DFT results

| Crystal | Symmetry | Case | Method | Remark | Result |
|---|---|---|---|---|---|
| palladium monosilicide (PdSi) | #62 | at stoichiometry | RPBE + transition-state theory with r2SCAN vibrations | the same calculation in r2SCAN missed its lab check on diffusion in compounds; a lower path may exist | activation energy for net-transport (not tracer) diffusion of Pd along the b axis at 300 °C 2.10 eV; base-10 logarithm of the net-transport diffusion coefficient of palladium along [010], as distinct from its tracer value, in cm²/s at 100 °C -30.0; base-10 logarithm of the net-transport diffusion coefficient of palladium along [010], as distinct from its tracer value, in cm²/s at 300 °C -20.1; base-10 logarithm of the net-transport diffusion coefficient of palladium along [010], as distinct from its tracer value, in cm²/s at 400 °C -17.4 |
| dipalladium silicide (Pd2Si) | #189 | Pd-rich by 0.2 at.% | RPBE + transition-state theory with r2SCAN vibrations | the same calculation in r2SCAN missed its lab check on diffusion in compounds; may not be converged with the cell's size; the crystal distorts easily, so it may depend on the cell; a lower path may exist | Ea of Pd net-transport diffusivity (not tracer) at 300 °C, ∥ c 0.58 eV |